Simulation summary

MgHg2ZnTe4 [Pmm2] / DFT-PBEsol / lowest q = 0 optical phonon frequency ν_opt (minus sign if imaginary) 23.71 cm^-1
BaAg2GaSn [Imm2] / PET-OMat-S (machine-learned potential) / lowest q = 0 optical phonon frequency ν_opt (minus sign if imaginary) 35.94 cm^-1